First-principles data

r2SCAN meta-GGA run on AuVO3 in Pm-3m, no. 221 finished: incompressibility = 225 GPa